Task: estimate the PET-OMat-S (machine-learned potential) result for the (110) facet of Y$_{3}$ScIr$_{4}$ (P4/mmm, #123) (t$_{film}$ = 4.6 Å).
Answer: surface energy 1.29 J/m²

Q: What does LDA give for the (100) facet of PbSn$_{4}$S$_{5}$ (I4, #79) (t$_{film}$ = 13.7 Å) (remark: doubtful: it includes the strain energy of another functional's geometry)?
A: The surface energy is 0.36 J/m².

Task: estimate the r²SCAN+SOC result for the (10$\bar{1}$0) facet of MgLaPd$_{2}$Ge$_{2}$ (P$\bar{3}$m1, #164) (t$_{film}$ = 11.2 Å).
Answer: surface energy 1.44 J/m²

Task: estimate the SCAN+rVV10 result for the (10-10) surface of CsH (P63/mmc) (7.4 Å film) (remark: doubtful: it includes the strain energy of another functional's geometry).
Answer: surface energy 0.23 J/m²

Task: estimate the SevenNet-0 (machine-learned potential) result for the (100) facet of ScNi$_{2}$B$_{2}$C (I4/mmm, #139) (t$_{film}$ = 6.7 Å).
Answer: surface energy 1.67 J/m²

In experiments on SiC (phase not stated), the mean surface energy is 2.8 J/m² (ceramic).
Q: What does PBEsol+D3 give for the (010) facet of SiC (Amm2, #38) (t$_{film}$ = 15.7 Å) (remark: doubtful: it includes the strain energy of another functional's geometry)?
A: The surface energy is 2.66 J/m².

Q: What does BEEF-vdW give for the (110) facet of Pd$_{8}$In (I4/mmm, #139) (t$_{film}$ = 5.9 Å) (remark: doubtful: it includes the strain energy of another functional's geometry)?
A: The surface energy is 1.42 J/m².

Task: estimate the rigid-ion Morse (force field) result for the (110) surface of LiAlO2 (I41/amd) (9.6 Å film).
Answer: surface energy 2.45 J/m²

Q: What does HSE06 give for the (010) facet of TaNb$_{2}$Mo$_{3}$ (Amm2, #38) (t$_{film}$ = 9.6 Å) (remark: doubtful: it includes the strain energy of another functional's geometry)?
A: The surface energy is 3.31 J/m².

Task: estimate the PET-MAD-S 1.6 (machine-learned potential) result for the (100) surface of PdAuSn6Sb2 (C2) (5.8 Å film) (remark: doubtful: the cells may differ in a second way, such as a distortion that only some of them made, so their differences needn't come from the stated change).
Answer: surface energy 0.33 J/m²

Task: estimate the r2SCAN result for the (11$\bar{2}$0) facet of Sc$_{2}$AuGa$_{3}$ (P3m1, #156) (t$_{film}$ = 8.6 Å).
Answer: surface energy 1.47 J/m²

Task: estimate the MACE-MPA-0 (machine-learned potential) result for the (001) facet of TiPdSi (Pnma, #62) (t$_{film}$ = 3.7 Å).
Answer: surface energy 1.92 J/m²

Q: What does r²SCAN+D3(BJ) give for the (110) facet of TiV$_{4}$Pt$_{5}$ (P4/mmm, #123) (t$_{film}$ = 5.7 Å) (remark: doubtful: it includes the strain energy of another functional's geometry)?
A: The surface energy is 3.08 J/m².

Q: What does r²SCAN+D3(BJ)-ATM+SOC give for the (100) facet of ordered Mg$_{0.5}$Hg$_{0.5}$Se (Pna2$_{1}$, #33) (t$_{film}$ = 14.8 Å) (remark: doubtful: it includes the strain energy of another functional's geometry)?
A: The surface energy is 0.40 J/m².

Task: estimate the MS0 result for the (100) facet of Ag$_{3}$AsS$_{4}$ (Pmn2$_{1}$, #31) (t$_{film}$ = 15.5 Å) (remark: doubtful: it includes the strain energy of another functional's geometry).
Answer: surface energy 0.22 J/m²

Task: estimate the HISS+SOC result for the (100) surface of In2SnTeO8 (Cmmm) (10.0 Å film) (remark: doubtful: it includes the strain energy of another functional's geometry).
Answer: surface energy 2.76 J/m²